compound & space group & system & method & remark & result \\
\hline
P21/c HfO$_{2}$ with 6.25% of the cations replaced by Gd, charge-balanced by O vacancies at 1.56% site concentration & - & clamped to the polar phase's (111) plane at 0% biaxial strain, in its own lowest orientation, one quasi-random Hf30Gd2O63 cell & PBEsol & not checked against measurements; the monoclinic phase is strongly distorted & shortest edge of the pseudocubic cell 5.080 Å; middle edge of the pseudocubic cell 5.179 Å; longest edge of the pseudocubic cell 5.382 Å \\
CH$_{3}$NCH$_{2}$* ⟶ CH$_{3}$NCH* + H* at the Si-terminated (011) facet of IrSi (lattice constants b < a < c) & - & - & harmonic transition-state theory on RPBE//rev-vdW-DF2 & - & log10 of the forward rate constant in s⁻¹ (200 °C) 9.9; log10 of the forward rate constant in s⁻¹ (300 °C) 10.5; log10 of the forward rate constant in s⁻¹ (400 °C) 10.9; log10 of the backward rate constant in s⁻¹ (300 °C, per site at unit coverages) 7.3; log10 of the reaction probability per collision from the gas (300 °C) -0.4 \\
H-terminated GaN(0001) & - & reaction GaCH3(g) + H* → GaH(CH3)* (insertion in a surface bond) at a surface Ga atom, H on three top atoms in four, 1.05 nm² cell & RPBE//r2SCAN+rVV10 & not checked against measurements; other bonds change too & reverse barrier 0.98 eV \\
amorphous InGaZnO4 & - & In atom (neighbours O at 2.13, 2.19, 2.20, 2.20 and 2.27 Å; H at 1.94 Å; nearest metal Zn at 3.15 Å; 1.94 Å from the defect) at an O vacancy holding two H (charge +2; as one H on metal and a hydroxyl; the missing O was bonded to 3 In and 1 Ga; nearest metals In at 2.1 Å, In at 2.2 Å, Ga at 2.3 Å, In at 2.4 Å and Ga at 3.4 Å) & LAK on r2SCAN geometries & such values missed their lab check, which had only other elements; a learned potential made the glass & quadrupole coupling C_Q of ¹¹⁵In -137 MHz; field-gradient asymmetry η 0.22 \\
MoSi$_{2}$ & I4/mmm & argon at the silicon position (Ar$_{Si}$) & PBEsol + defect scattering theory & not checked against measurements; only the initial slope, as a whole at.% may add far less; may not be converged with the cell's size & residual resistivity in the dilute limit (averaged over directions) 181 μΩ cm per at.% \\
a-InZnO (In:Zn = 1:3) & - & O atom (bonded to 1 In and 3 Zn; 3.82 Å from the defect) at an O vacancy (charge 0; the missing O was bonded to 1 In and 3 Zn; nearest metals Zn at 1.4 Å, Zn at 1.8 Å, In at 2.0 Å, Zn at 2.5 Å and Zn at 3.1 Å) & LAK on r2SCAN geometries & such values missed their lab check; a learned potential made the glass; the structure isn't a minimum in HSE06 & quadrupole coupling C_Q of ¹⁷O 4.97 MHz \\
In-Ga-Zn oxide (amorphous, 4:1:1 metal atomic ratio) & - & O atom (bonded to 4 In at 2.13 to 2.28 Å) (the higher in coupling of 2 such), defect-free, quenched sample 2 & LAK on r2SCAN geometries & such values missed their lab check; a learned potential made the glass & quadrupole coupling C_Q of ¹⁷O 1.45 MHz \\
Pd at the coincidence interface of Cu(111) with β-Si3N4(0001) & - & most stable site, one solute atom per 0.50 nm², matched at 9:1 surface cells, rotated by 0°, Si3N4 strained by -0.3% and -0.3% & r²SCAN & an idealized interface, with no sites tried inside the Si3N4 & shortest Pd-Cu distance from the solute 2.47 Å; Bader charge of the Pd solute -0.40 e; Voronoi volume of the Pd solute 13.0 Å³ \\
Hf(NEtMe)4 adsorbed on β-Si3N4(0001) with 6.0 F and 6.0 NH per nm² & - & coverage 0.67 per nm², intact & RPBE-D3//r2SCAN+rVV10 & not checked against measurements & adsorption energy (negative if bound) -0.72 eV \\
hydroxylated monoclinic HfO2(001), with 7.6 bridging OH per nm², after replacing 0.9 OH per nm² by F & - & 1.05 nm² cell & r2SCAN+rVV10 & - & highest occupied level of the slab's upper half (relative to vacuum) -7.24 eV; lowest unoccupied level of the slab's upper half (relative to vacuum) -2.42 eV \\
a-SiO$_{2}$ slab with 4.1 surface OH per nm² & - & reaction W(CO)6 → W(CO)5* + CO, 1.45 nm² cell & HSE06-D3(BJ)//r2SCAN+rVV10 & not checked against measurements; one patch of a glass that a learned potential made; the slab has a lower form & reaction energy (from the separated reactants to the adsorbed products) 0.16 eV; reaction energy (from the separated reactants to the separated products) 0.28 eV; desorption energy of the gaseous product 0.12 eV \\
surface reaction CH$_{3}$C(C)CH$_{3}$_ads → CH$_{3}$C(C)CH$_{2}$_ads + H_ads on single-crystal Mo(110) & - & - & rev-vdW-DF2 & this method missed its lab check & activation barrier from the adsorbed reactant 0.41 eV \\